{"compound": "Na2YSbSe4", "space_group": "P2/m", "method": "MACE-MPA-0+D3(BJ) (machine-learned potential)", "B0 [GPa]": 43}
{"compound": "Sc₂N", "space_group": "P3̄m1, No. 164", "method": "SevenNet-l3i5 (machine-learned potential)", "B0 [GPa]": 110}
{"compound": "LiRh₂Mg", "space_group": "Fm3̄m, No. 225", "method": "DFT (PBEsol)", "B0 [GPa]": 116}
{"compound": "TiSi₂C₃", "space_group": "P3m1, No. 156", "method": "PET-OMAD-S+D3(BJ) (machine-learned potential)", "B0 [GPa]": 197}
{"compound": "Y₂Ru₂Ga", "space_group": "Immm, No. 71", "method": "DFT (PBEsol)", "B0 [GPa]": 120}
{"compound": "Sc₂RhZn", "space_group": "P4/mmm, No. 123", "method": "MACE-MPA-0 (machine-learned potential)", "B0 [GPa]": 85}
{"compound": "MoRh2Al", "space_group": "I4/mmm", "method": "MACE-MPA-0 (machine-learned potential)", "B0 [GPa]": 213}
{"compound": "Tl₂CdZnF₆", "space_group": "P4/mmm, No. 123", "method": "SevenNet-0 (machine-learned potential)", "B0 [GPa]": 59}
{"compound": "KSr₄", "space_group": "R3̄m, No. 166", "method": "DFT (PBEsol)", "B0 [GPa]": 10}
{"compound": "Hf₃Ir₆Zn₂Ga", "space_group": "Immm, No. 71", "method": "MACE-MPA-0 (machine-learned potential)", "B0 [GPa]": 233}
{"compound": "TaHfW₃", "space_group": "I4mm, No. 107", "method": "SevenNet-l3i5 (machine-learned potential)", "B0 [GPa]": 222}
{"compound": "Zn₂Ga₂Sn₂Bi₅Sb", "space_group": "C2, No. 5", "method": "PET-OMat-S (machine-learned potential)", "B0 [GPa]": 34}
{"compound": "Ta₂Nb₂Co₄SiGe₃", "space_group": "I4̄2m, No. 121", "method": "DFT (PBEsol)", "B0 [GPa]": 205}
{"compound": "Ag₄Si", "space_group": "Im3̄m, No. 229", "method": "DFT (PBEsol)", "B0 [GPa]": 88}
{"compound": "Ag₂Sc₂SSe₃", "space_group": "C2, No. 5", "method": "HISS", "B0 [GPa]": 51}
{"compound": "Ag₂HgSiS₂Se₂", "space_group": "Fmm2, No. 42", "method": "DFT (PBEsol)", "B0 [GPa]": 61}
{"compound": "Ti3HfCN3", "space_group": "I4mm", "method": "MACE-MPA-0 (machine-learned potential)", "B0 [GPa]": 278}
{"compound": "La₄Ga₄O₄Se₃S₅", "space_group": "Pm, No. 6", "method": "DFT (PBEsol)", "B0 [GPa]": 81}
{"compound": "InAl2PAs2", "space_group": "I-4m2", "method": "GFN1-xTB (tight binding)", "B0 [GPa]": 65}
{"compound": "ZnIn₂Cl₄", "space_group": "C2/m, No. 12", "method": "rVV10", "B0 [GPa]": 19}
{"compound": "ZrTiCSe", "space_group": "P-6m2", "method": "MACE-MPA-0 (machine-learned potential)", "B0 [GPa]": 149}
{"compound": "Li₆S₂Se", "space_group": "I4/mmm, No. 139", "method": "PET-OMat-S (machine-learned potential)", "B0 [GPa]": 38}
{"compound": "Y₆Ag₃AuIn₂", "space_group": "I4mm, No. 107", "method": "DFT (PBEsol)", "B0 [GPa]": 75}
{"compound": "Cu₂In₃", "space_group": "P3̄m1, No. 164", "method": "BEEF-vdW", "B0 [GPa]": 49}